Simulation summary

Formula, Symmetry, Method, Result
monoclinic FePtNi2, Pm, DFT-r2SCAN, lattice constant a 5.173 Å; lattice constant b 3.649 Å; lattice constant c 8.207 Å; density 12.48 g/cm³; mean distance to the nearest neighbour 2.558 Å; β of the conventional cell 108.3 °
orthorhombic Hf2TaGe6, C222, DFT-PBEsol, volume 17 Å³/atom